Simulation summary

α-Al2BaGe2 | r2SCAN with spin–orbit coupling (remark: The undoped crystal's own electrons and holes change the coefficient by 10 μV/K or more up to 10²⁰ per cm³ at 300 K, up to 10²⁰ at 600 K and up to 10²⁰ at 900 K, and the second set's often at heavier doping and lower temperature too. Those values, of which some even have their sign reversed, hang on the overlap, and on giving electrons and holes the same relaxation time. r2SCAN can close a real gap. HSE06 gives these bands no gap) | intrinsic σ/τ along the a axis at room temperature 8.8 ×10¹⁸ per Ω m s | intrinsic σ/τ along the a axis at 600 K 11 ×10¹⁸ per Ω m s | intrinsic σ/τ along the a axis at 900 K 13 ×10¹⁸ per Ω m s | σb/τ (undoped, 300 K) 19 ×10¹⁸ per Ω m s | σb/τ (undoped, 600 K) 24 ×10¹⁸ per Ω m s | σb/τ (undoped, 900 K) 32 ×10¹⁸ per Ω m s
FeTlBr3 (space group Pnma), temp. 300 K | r2SCAN+U+rVV10 | median vg (heat carriers, lowest-κ direction) 1.2 km s⁻¹ | τ_median of heat carriers along the axis of smallest κ 10 ps